Calculated properties

With r2SCAN, we obtain for the (112) surface of Mn2FeN3 (I4/mmm) an E$_{vac}$ − E$_{F}$ of 4.01 eV.
Calculations on half-Heusler ZrCoAs (temperature: 300) with r2SCAN yield a κ$_{L}$ along c at 300 K (r2SCAN-BTE) of 23.38 W m-1 K-1.
Calculations on MgBeMn$_{2}$Ga$_{3}$AlMo$_{3}$O$_{16}$ (P3m1, #156) with HSE06 yield a highest magnetic moment on any atom of 4.14 μ_B, a μ_0M_s of 0.00 T and a magnetic energy difference ΔE = E$_{other}$ − E$_{FM}$ (lowest-energy other order) of -9 meV per magnetic atom.
With AMSET without the carriers' screening of phonons (r2SCAN's bands fitted to HSE06's, with spin-orbit coupling), we obtain for AgScSe$_{2}$ (Fd-3m, #227) (temperature: 300, bands: hse06, carriers: holes, doping: 19) an AMSET-predicted Seebeck coefficient α at n$_{h}$ = 10¹⁹ cm⁻³ and T = 300 K of 343 μV K⁻¹, an AMSET-calculated p-type power factor maximized over carrier concentration at 300 K of 15.6 μW/(cm K²), a (S²σ)_max for hole doping along the highest-PF axis (AMSET, T = 300 K) of 15.6 μW/(cm K²), a best-to-worst-axis S²σ ratio at 300 K from AMSET, at the hole concentration that maximises the best-axis S²σ of 1.0 and a figure of merit zT at 300 K and optimal hole doping, using an assumed value of κ$_{l}$ of 0.30.
Calculations on CaO2 (I4/mmm) with r2SCANh yield a computed E$_{g}$ of 4.61 eV.
With HSE06, we obtain for CdInPS (R3m, #160) (temperature: 300) a lattice thermal conductivity along the most conductive direction at 300 K from the Boltzmann transport equation with HSE06 of 20.34 W m-1 K-1, an isotropic average of κ$_{l}$ at 300 K in the absence of isotopic disorder (HSE06 Boltzmann transport calculation) of 20.81 W m-1 K-1, a proportion of heat-carrying phonon scattering due to 4-phonon interactions at 300 K (Peierls-Boltzmann equation, HSE06 hybrid functional) of 21.1 %, a thermal-conductivity-weighted median phonon mean free path at 300 K from HSE06 BTE calculations of 271.5 nm, a HSE06 lattice thermal conductivity in the a direction at 300 K from the phonon BTE of 20.34 W m-1 K-1 and a lattice thermal conductivity κ$_{b}$ at 300 K from HSE06 BTE calculations of 20.34 W m-1 K-1.
With perturbation theory (r2SCAN), we obtain for copper tungsten selenide (I-42m, #121) (temperature: 900, bands: hse06, carriers: electrons, doping: 19) an AMSET input high-frequency relative permittivity of 7.3.
Calculations on PtSnSe (P213) with HSE06 with spin-orbit coupling yield a computed E$_{g}$ of 0.79 eV.
Calculations on Ag2CdGeTe2Se2 (C2) with r2SCAN+rVV10 yield a mean atomic volume of 28.6 Å^3/atom.
With r2SCAN+rVV10, we obtain for LiGe$_{3}$As$_{3}$ (C2/m, #12) a compression modulus of 28 GPa.
Calculations on the (20-21) Zr$_{2}$NbC$_{3}$ surface (P6$_{3}$/mmc, #194) with PBEsol (remark: perhaps lowered by a distortion) yield a surface energy per unit area of 2.69 J/m^2.
With r2SCAN, we obtain for MoBe2C2 (P63/mmc) a total magnetic moment per atom of 0.00 μ_B/atom.
Calculations on CsRhTe2 (P63/mmc) with r2SCAN+rVV10 yield a formation energy of -0.73 eV atom⁻¹.
With r2SCAN+DMFT at 600 K with no U on the anions, we obtain for orthorhombic yttrium nickelate (double counting: following, bands: r2scan, kelvin: 600, wavelength: 5000) a computed paramagnetic-state gap in the dynamical mean-field theory calculation of optical properties of 0.0 eV, a DMFT-calculated reflectivity R at λ = 5000 nm of 83 %, a DMFT absorption coefficient at 5000 nm of 20.5 per μm, a ratio of DMFT to DFT optical spectral weight up to 0.5 eV of 63 %, a DMFT solar absorptance of a flat surface of 70 % and a light transmittance τ$_{v}$ (metal film, thickness 10 nm, DMFT) of 59 %.
Calculations on the (0001) surface of MgHfB4 (P6/mmm) with r2SCAN yield an E$_{vac}$ − E$_{F}$ of 3.52 eV.
With strained cells' levels (r2SCAN, without spin-orbit coupling), we obtain for full-Heusler Fe2TiGe (Fm-3m) (temperature: 300, bands: hse06, carriers: electrons, doping: 19) an electron deformation potential of 2.0 eV.
Calculations on the (001) InSbTe surface (Pnma, #62) with r2SCAN+rVV10 yield an ionization potential of 5.39 eV.
With r2SCAN, we obtain for the (021) YB$_{2}$C$_{3}$ surface (Cmmm, #65) a surface energy per unit area of 1.56 J/m^2.
With r2SCAN+rVV10, we obtain for Cs$_{6}$PdTa$_{4}$Cl$_{4}$F$_{24}$ (P-1, #2) a compression modulus of 17 GPa.
Calculations on the (11-20) germanium(IV) oxide surface (P-62c, #190) with r2SCAN yield a surface energy per unit area of 1.00 J/m^2.
With r2SCAN+rVV10, we obtain for TlI$_{2}$ (P2$_{1}$/c, #14) a formation energy of -0.45 eV atom⁻¹.
With r2SCAN, we obtain for BaO2 (Pnnm) a computed E$_{g}$ of 3.68 eV.
With r2SCAN, we obtain for Zn2PtO4 (P4122) a total magnetic moment per atom of 0.00 μ_B/atom.
With r2SCAN, we obtain for the (20-1) surface of AlWO4 (C2/m) a surface energy per unit area of 1.00 J/m^2.